Computed values

- LiCu2SbS4 (space group I-42m, #121): HSE06+D3 average volume per atom 19.2 Å³/atom